Simulation summary

Formula; Symmetry; System; Method; Remark; Result
PtMoHf2Si2; Pmc2_1, no. 26; substitutional tin impurity at the silicon site (Sn_Si) (site 1 of 2), 1 out of 8; r²SCAN+SOC; -; average DOS within approximately ±0.4 eV of the Fermi level 0.529 states/eV per atom
NiPt5Fe4; P4/mmm, no. 123; substitutional manganese impurity at the platinum site (Mn_Pt) (site 3 of 3), 20% Mn substitution; DFT (PBEsol); doubtful; "average DOS within approximately ±0.4 eV of the Fermi level 1.096 states/eV per atom; spin polarization around the Fermi energy -12.67 %; net spin magnetic moment per cell 10.1 Bohr magnetons; highest spin moment of any atom 2.839 Bohr magnetons"
ZrRhNiIn; F-43m; Ag substituting for In, 1 in 8; HISS; -; average DOS within approximately ±0.4 eV of the Fermi level 0.548 states/eV per atom
Sr4SbP2; I-42d; Ge substituting for Sb, 1 in 4; hybrid DFT (HSE06); -; average DOS within approximately ±0.4 eV of the Fermi level 0.493 states/eV per atom
L21 SnRu2Zr; -; substitutional indium impurity at the tin site (In_Sn), 1 out of 8; HSEsol; -; average DOS within approximately ±0.4 eV of the Fermi level 0.123 states/eV per atom
Ti2UO6; C2/m, no. 12; -; DFT (PBEsol); doubtful; "average DOS within approximately ±0.4 eV of the Fermi level 0.784 states/eV per atom; spin polarization around the Fermi energy 78.08 %"
Sc5Sb4Se; Immm, no. 71; neutral antimony self-interstitial (Sb_i), 30 atoms per supercell; r²SCAN+SOC; -; average DOS within approximately ±0.4 eV of the Fermi level 0.275 states/eV per atom
alpha′-Ag3In; Pm-3m; Ga substituting for In, 1 in 8; BEEF-vdW; doubtful; average DOS within approximately ±0.4 eV of the Fermi level 0.359 states/eV per atom
TlLi3; Fm-3m, no. 225; -; hybrid DFT (HSE06); -; average DOS within approximately ±0.4 eV of the Fermi level 0.345 states/eV per atom
Pt2Pd4Mg2B; I4/mmm, no. 139; -; LAK; -; average DOS within approximately ±0.4 eV of the Fermi level 0.442 states/eV per atom
CoPTe; Pmn21; -; SG4; -; average DOS within approximately ±0.4 eV of the Fermi level 0.295 states/eV per atom
V3Te2; I4/mmm, no. 139; neutral tellurium vacancy defect (Va_Te), 25 atoms per supercell; DFT (LDA); -; average DOS within approximately ±0.4 eV of the Fermi level 0.790 states/eV per atom
Ga3La; P6_3/mmc, no. 194; substitutional lead impurity at the gallium site (Pb_Ga), 1 out of 18; AM05; -; average DOS within approximately ±0.4 eV of the Fermi level 0.310 states/eV per atom
Ta7WC4; Pm; neutral C interstitial, 24-atom cell; rMS-RPBEl; -; average DOS within approximately ±0.4 eV of the Fermi level 0.322 states/eV per atom
GaCu2Pt5; Pbam, no. 55; -; DFT (PBEsol); -; "average DOS within approximately ±0.4 eV of the Fermi level 0.639 states/eV per atom; Hill-averaged shear modulus GH 69.78 GPa; Hill-averaged Young's modulus 190.7 GPa; νH 0.366; isotropic aggregate VP 4.361 km/s; polycrystalline transverse sound velocity 2.004 km/s"
L12 Ni3Ge; -; -; DFT (r2SCAN); doubtful: the average over energy may be far from the value at the Fermi level itself, and can even change the other way; average DOS within approximately ±0.4 eV of the Fermi level 0.642 states/eV per atom